| Formula | Symmetry | Functional | Result |
|---|---|---|---|
| Ga1 K1 O2 | Ima2, #46 | DFT-r2SCAN | ε_∞ 2.93; lowest optical phonon frequency at Γ -106 cm-1; frequency of the highest optical mode at the Γ point (LO–TO splitting included) 838 cm-1 |
| Ca1 N5 Na3 O7 W4 | P1, #1 | DFT-r2SCAN | ε_∞ 7.03 |
| alpha-RuP4 | - | DFT-r2SCAN | ε_∞ 15.89; frequency of the lowest-lying optical mode 165 cm-1; frequency of the highest optical mode at the Γ point (LO–TO splitting included) 523 cm-1; maximum principal refractive index n_max 4.06; ⟨Z*⟩(Ru) -4.91 e |
| K1 S2 Y1 | R-3m, #166 | DFT-r2SCAN | ε_∞ 4.42; lowest optical phonon frequency at Γ 107 cm-1; frequency of the highest optical mode at the Γ point (LO–TO splitting included) 319 cm-1; wavenumber of the lowest infrared-active vibration 167 cm-1; static birefringence 0.91 |
| ordered K0.5Na0.5IO3 | Pc, #7 | DFT-r2SCAN | ε_∞ 3.21; lowest optical phonon frequency at Γ 51 cm-1; frequency of the highest optical mode at the Γ point (LO–TO splitting included) 818 cm-1; average frequency ω_avg of the polar lattice vibrations 107 cm-1 |
| Fr1 La1 O2 | P3121, #152 | DFT-HSE06 | ε_∞ 3.16; frequency of the lowest-lying optical mode 34 cm-1; maximum phonon frequency ω_max 625 cm-1 |
| F20 Ga1 Lu3 Zr2 | P1, #1 | DFT-r2SCAN | ε_∞ 2.22; lowest optical phonon frequency at Γ 41 cm-1; frequency of the highest optical mode at the Γ point (LO–TO splitting included) 660 cm-1 |
| layered perovskite K2MgF4 | - | DFT-r2SCAN | ε_∞ 1.97 |
| As1 Br2 Hf1 N1 | P21/m, #11 | DFT-r2SCAN | ε_∞ 5.39 |
| Bi1 Na1 S2 | C2/c, #15 | DFT-r2SCAN | ε_∞ 9.38; lowest optical phonon frequency at Γ 53 cm-1; frequency of the highest optical mode at the Γ point (LO–TO splitting included) 289 cm-1; average frequency ω_avg of the polar lattice vibrations 106 cm-1 |
| orthorhombic HgO | - | DFT-r2SCAN | ε_∞ 5.73 |
| Cs2NaGaP2 | Ibam | DFT-r2SCAN | ε_∞ 6.06; lowest optical phonon frequency at Γ 50 cm-1; frequency of the highest optical mode at the Γ point (LO–TO splitting included) 309 cm-1 |